(1 1 0)-oriented Al2 Cu1 Ir1 surface (space group #67), 4.3 Å thick film
functional: DFT-PBE
work function: 4.68 eV